Calculated properties

PBE0-D3(BJ) predicts that gaseous PBr has a central-atom-to-ligand P-Br distance of 2.171 Å, a q(P) of the central atom, IAO of 0.09 e and a Bader charge of the central P atom of 0.39 e.